Calculated properties

1. β-PbO2 in P42/mnm, Lu substituting for Pb, 25% Lu: GGA-PBEsol (remark: doubtful: the moment doesn't fit the electron count, so bands are partly filled on this k-mesh) computed energy gap between occupied and unoccupied states 0.000 eV
2. titanite-type AlCaSiO₄F, Al-site Ge, substituted fraction x = 1/6: Hartree-Fock cell spin magnetic moment 1 Bohr magnetons, maximum site-projected spin moment 0.382 Bohr magnetons
3. ordered Cs₀.₅K₀.₅NaTe in #99, neutral missing Cs atom, supercell size: 24 atoms, reference: pure elements: r²SCAN formation energy 3.15 eV
4. NbSe₂ in #194, Se-site Sb (site 2 of 2), substituted fraction x = 1/32: r2SCAN+D3(BJ)-ATM+SOC (remark: doubtful: the cells may differ in a second way, such as a distortion that only some of them made, so their differences needn't come from the stated change) substitutional energy 2.00 eV
5. Mg2CdHgSe4 in P3m1, (11-20) surface, 10.7 Å film: HSE nearest-neighbor distance averaged over all atoms 2.565 Å, distance between the top and bottom atomic planes of the slab 9.096 Å, minimum distance between any two atoms 2.478 Å
6. Pt₂Hf, (101)-oriented film, film thickness ca. 13 Å, Miller indices {301} in the underlying tetragonal lattice, Pd substitution at the outermost Pt positions: r²SCAN density of states N(E) averaged over approximately E_F ± 0.2 eV 0.399 states/eV per atom
7. Co2Ni2Ge3Si5 in Cm, Fe substituting for Co (next to 4 Ge and 4 Si), 25% Fe: GGA-PBEsol density of states N(E) averaged over approximately E_F ± 0.4 eV 0.301 states/eV per atom
8. InCu₃ in #194, (0001)-oriented surface, slab thickness = 4.3 Å: GGA-PBEsol density of states N(E) averaged over approximately E_F ± 0.2 eV 0.425 states/eV per atom
9. In₄Mg₇Ca₃ in #2, Ca-site Y (18-fold site), substituted fraction x = 1/6: r²SCAN density of states N(E) averaged over approximately E_F ± 0.4 eV 0.429 states/eV per atom
10. Sc3Ru2NiSn3, (10-10) film, about 13 Å thick (on the ordered crystal's own axes), with Ti for the outermost Sc: GGA-PBEsol work function Φ 4.43 eV
11. 6H-FeBaO₃, Fe-site Ru (site 2 of 2), substituted fraction x = 1/6: optPBE-vdW (remark: doubtful: the cell isn't fully relaxed) substitutional energy 0.82 eV
12. Au₅PdCa₆ in #65, (010)-oriented surface, slab thickness = 7.5 Å: GGA-PBEsol surface energy 0.71 J m-2